C (Fd-3m), Ir on C's site, charge +1
functional: HSE06
remark: from a small supercell, whose images affect the defect strongly
Ir self-force constant (same in all directions): 56.1 eV/Å²